Calculated properties

| Compound | Symmetry | System | Method | Result |
|---|---|---|---|---|
| CaZn(CO3)2 | R-3 | - | Boltzmann equation in r2SCAN | fraction of the phonon thermal conductivity carried by interband tunneling at 300 K (r2SCAN BTE) 10.15 %; lattice thermal conductivity anisotropy ratio κ$_{max}$/κ$_{min}$ at 300 K (BTE, r2SCAN) 1.17; smallest eigenvalue of the κ$_L$ tensor at 300 K (r2SCAN-BTE) 3.87 W/(m K); r2SCAN BTE mode-averaged phonon linewidth normalized by frequency at 300 K 2.86 %; directionally averaged lattice contribution to the thermal conductivity at 300 K (DFT, r2SCAN) 4.3 W/(m K) |
| La2O2Te | I4/mmm | - | HSE06 | theoretical energy gap 2.82 eV |
| CeNi(BO3)2 | R-3 | (0001) surface | r2SCAN+U | surface energy σ 0.96 J/m² |
| TiCo$_6$Ni | #225 | - | r2SCAN | elastic shear modulus 85 GPa; Young modulus 222 GPa |
| PbZn$_2$SnN$_4$ | #31 | - | HSE06 | theoretical E$_g$ (direct) 0.60 eV; theoretical SOC-corrected band gap 0.61 eV; crystal density 7.63 g/cm3; E$_{hull}$ (compound itself excluded from the hull) 276 meV/atom |
| Ac3SnSe2 | P-3m1 | - | r2SCAN+rVV10 | elastic shear modulus 30 GPa; Young modulus 75 GPa |
| Ce$_3$Th$_4$O$_{14}$ | #12 | - | HSE06, with a core hole | maximum O 1s XPS binding-energy difference ΔBE between sites (HSE06) 0.05 eV |
| LuMoO$_4$ | #2 | - | r2SCANh | static dielectric constant κ 16.6 |
| Hf4Fe2In5 | Pbam | gap: HSE06, wavelength: 365, period: 100, width: 30, height: 150 | r2SCAN, with independent particles | film refractive index at 365 nm 2.58; extinction coefficient k of the film at 365 nm 3.09 |
| ZnIn2SnP4 | I-42m | - | AMSET without the carriers' screening of phonons (r2SCAN's bands fitted to HSE06's, with spin-orbit coupling) | p-type carrier mobility at 600 K computed with AMSET 64 cm²/Vs; p-type PF_max (AMSET, 600 K) 44.1 μW/(cm K²); AMSET-predicted Seebeck coefficient α at n$_h$ = 10¹⁹ cm⁻³ and T = 600 K 418 μV/K; maximum p-type thermoelectric figure of merit at 600 K (assumed κ$_L$) 1.14; AMSET hole mobility along the second-best axis at 600 K 64 cm²/Vs; inverse hole lifetime due to polar phonons in the impurity-free crystal at 600 K 47.7 per ps |
| AgZnGaS$_3$ | #122 | (103) surface | r2SCAN | surface energy σ 0.55 J/m² |
| Zn$_3$Al$_2$Te$_6$ | #146 | - | HSEsol, of the electrons alone, at long wavelengths | optical birefringence 0.043; index of refraction 2.686 |
| Ag$_2$In$_2$TeS$_3$ | #5 | temperature: 300, mass of: Ag, mass: 300.0 | Boltzmann equation in the hybrid HSE06, with Ag's mass set to 300 | HSE06 Boltzmann-transport mean phonon thermal conductivity at 300 K with mass substitution on one element 0.70 W/(m K); lattice thermal conductivity along the most conductive direction at 300 K from the Boltzmann transport equation (HSE06, atomic mass of one element changed) 0.81 W/(m K); lowest directional κ$_L$ at 300 K from the HSE06 phonon Boltzmann transport equation with one element's mass modified 0.63 W/(m K); phonon thermal conductivity anisotropy (highest/lowest direction) at 300 K from the Boltzmann equation in HSE06, with mass substitution on one element 1.30; average isotopically pure lattice thermal conductivity at 300 K (BTE, HSE06, atomic mass of one element changed) 0.71 W/(m K); mean relative phonon linewidth at 300 K (BTE, HSE06, one element's mass changed) 3.32 % |
| K2Ag5In4 | Fmmm | - | r2SCAN | middle principal plasma frequency normalised by the highest 0.79; fraction of incident solar radiation absorbed by a flat surface 37 %; daylight transmittance at a film thickness of 10 nm 28 %; −Re(ε)/Im(ε) at a wavelength of 633 nm 0.53; R(633 nm) 64 %; polarised reflectance contrast ΔR at 633 nm 16 points |
| CoScTe | #216 | - | PBEsol | volume per atom 17.8 Å3/atom |
| Y3SiTe2 | Immm | (010) surface | r2SCAN+rVV10 | surface energy σ 0.70 J/m² |